| Formula | Space group | Method | Reflectance at 450 nm [%] | Reflectance at 550 nm [%] | Reflectance at 633 nm [%] | Reflectance at 650 nm [%] |
|---|---|---|---|---|---|---|
| Zr4RhZn3 | P4/mmm | r²SCAN | 50 | 57 | 58 | 58 |
| IrZn3 | I4/mmm | r²SCAN | 41 | 41 | 45 | 47 |
| Mg8Au2In | Imm2 | r²SCAN | 76 | 79 | 80 | 79 |
| La2Cu5Ge3 | Ibam | r²SCAN | 43 | 42 | 48 | 50 |
| ordered Sr0.5Ca1.5Au | Pmc21 | r²SCAN | 65 | 70 | 69 | 68 |
| AgIn4Ga | I4/mcm | r²SCAN | 86 | 85 | 84 | 85 |
| Sc8InS4 | I4/m | r²SCAN | 42 | 44 | 45 | 46 |
| YGaSi | P63/mmc | r²SCAN | 51 | 59 | 64 | 63 |
| Ca3Ag2Ge | P-3m1 | r²SCAN | 47 | 52 | 56 | 57 |
| YIr6Si4 | P-6m2 | r²SCAN | 44 | 48 | 50 | 50 |
| MgPdCuAu | F-43m | r²SCAN | 49 | 63 | 70 | 71 |
| ordered BaMg0.5Zn1.5Al2 | P-4m2 | r²SCAN | 54 | 55 | 58 | 57 |
| Sc5PtAl4 | P4/mmm | r²SCAN | 53 | 58 | 60 | 60 |
| RhPtZn | Pm | r²SCAN | 59 | 65 | 70 | 71 |
| SrMg2Ir | Cmcm | r²SCAN | 53 | 53 | 56 | 56 |
| AgAu5Bi | P4/mmm | r²SCAN | 62 | 72 | 75 | 75 |